Computed values

gaseous AlMe3(OH2), name: aquatrimethylaluminium by G0W0@ωB97X-D3(BJ)//ωB97X-D3(BJ) (remark: not checked against measurements) => electron binding energy of occupied level 2, numbered downward from the highest with degenerate levels taken together 11.9 eV, electron binding energy of occupied level 3, numbered downward from the highest with degenerate levels taken together 13.0 eV, electron binding energy of occupied level 4, numbered downward from the highest with degenerate levels taken together 13.4 eV, electron binding energy of occupied level 5, numbered downward from the highest with degenerate levels taken together 15.3 eV, electron binding energy of occupied level 6, numbered downward from the highest with degenerate levels taken together 17.5 eV, electron binding energy of occupied level 7, numbered downward from the highest with degenerate levels taken together 20.8 eV
gaseous GaMe2(hfac), name: (hexafluoroacetylacetonato)dimethylgallium by G0W0@ωB97X-D3(BJ)//ωB97X-D3(BJ) (remark: not checked against measurements) => electron binding energy of occupied level 2, numbered downward from the highest with degenerate levels taken together 10.8 eV, electron binding energy of occupied level 3, numbered downward from the highest with degenerate levels taken together 11.5 eV, electron binding energy of occupied level 4, numbered downward from the highest with degenerate levels taken together 11.8 eV, electron binding energy of occupied level 5, numbered downward from the highest with degenerate levels taken together 13.4 eV, electron binding energy of occupied level 6, numbered downward from the highest with degenerate levels taken together 14.1 eV, electron binding energy of occupied level 7, numbered downward from the highest with degenerate levels taken together 14.4 eV
gaseous Sb(CF3)3, name: tris(trifluoromethyl)antimony by G0W0@ωB97X-D3(BJ)//ωB97X-D3(BJ) (remark: not checked against measurements) => electron binding energy of occupied level 2, numbered downward from the highest with degenerate levels taken together 12.3 eV, electron binding energy of occupied level 3, numbered downward from the highest with degenerate levels taken together 15.6 eV, electron binding energy of occupied level 4, numbered downward from the highest with degenerate levels taken together 16.1 eV, electron binding energy of occupied level 5, numbered downward from the highest with degenerate levels taken together 16.4 eV, electron binding energy of occupied level 6, numbered downward from the highest with degenerate levels taken together 17.1 eV, electron binding energy of occupied level 7, numbered downward from the highest with degenerate levels taken together 17.2 eV
gaseous AlMe2(O2CH), name: (formato)dimethylaluminium by G0W0@ωB97X-D3(BJ)//ωB97X-D3(BJ) (remark: not checked against measurements) => electron binding energy of occupied level 2, numbered downward from the highest with degenerate levels taken together 11.5 eV, electron binding energy of occupied level 3, numbered downward from the highest with degenerate levels taken together 12.5 eV, electron binding energy of occupied level 4, numbered downward from the highest with degenerate levels taken together 13.8 eV, electron binding energy of occupied level 5, numbered downward from the highest with degenerate levels taken together 14.4 eV, electron binding energy of occupied level 6, numbered downward from the highest with degenerate levels taken together 16.3 eV, electron binding energy of occupied level 7, numbered downward from the highest with degenerate levels taken together 17.2 eV